Calculated properties

When NaK₂RbCl₄ (P2/m) is calculated with DFT-PBEsol, the minimum optical phonon frequency ω_min at the Γ point (imaginary modes negative) is 52.79 1/cm, the mean high-frequency relative permittivity is 2.431 and the directionally averaged long-wavelength refractive index is 1.559.